First-principles data

Q: What does harmonic transition-state theory on optB88-vdW//rev-vdW-DF2 give for Al(CH₃)₃* + MoI₄* → Al(CH₃)₃I* + MoI₃* on Mo(110) (remark: the same calculation in rev-vdW-DF2 missed its lab check on barriers; an adsorbate has partly split; a pose with a barely broken bond is lower; a bond is so stretched that an adsorbate may be little more than its pieces; close to its periodic image, so may depend on the cell's size; a lower minimum than the products' lies just after the saddle; only an estimate, as no saddle converged; a reactant or product has no intact minimum)?
A: The log10 of the backward rate constant in s⁻¹ (300 °C, per site at unit coverages) is 13.1.

Q: What does harmonic transition-state theory on rev-vdW-DF2 give for the dissociation of MoOCl₄* into MoCl₄* and O* on Si-terminated hexagonal MoSi₂(10-11) (remark: this method missed its lab check on barriers; the surface itself rearranges; it probably has a faster way to split; only an estimate, as no saddle converged; further bonds break past the saddle)?
A: The log10 of the backward rate constant in s⁻¹ (300 °C, per site at unit coverages) is 7.3.